DFT results

Bi(CO₃)F (Pnma) was studied in DFT-HSE06, where its ΔH_f equals -1.60 eV/atom.
Within DFT-HSE06, Li3CuS2 (P-4m2) is found to have a ΔH_f of -1.17 eV/atom.
Within DFT-r2SCAN, NaNbS6 (Cc) is found to have a ΔH_f of -0.77 eV/atom.
Within DFT-HSE06, ZnBe(CN₂)₂ (C222) is found to have a ΔH_f of -0.27 eV/atom.
SrSnO3 (Imma) was studied in DFT-HSE06, where its ΔH_f equals -2.27 eV/atom.
Within r2SCAN+rVV10, Li₂PdTe (P6₃/mmc) is found to have a ΔH_f of -0.73 eV/atom.
Within DFT-r2SCAN, HoHf₃TaC₅ (R3m) is found to have a ΔH_f of -0.89 eV/atom.
OF₂ (Aea2) (without spin polarization) was studied in r2SCAN+rVV10, where its ΔH_f equals -0.02 eV/atom.
Cs₂Se₃S₂ (Cmc2₁) was studied in r2SCAN+rVV10, where its ΔH_f equals -0.73 eV/atom.
Within r2SCAN+rVV10, Y5Ir3 (P63/mcm) is found to have a ΔH_f of -0.76 eV/atom.
LaGeSi (P-6m2) was studied in DFT (LDA), where its ΔH_f equals -0.67 eV/atom.
Li₂GeO₃ (Pna2₁) was studied in DFT-r2SCAN, where its ΔH_f equals -2.12 eV/atom.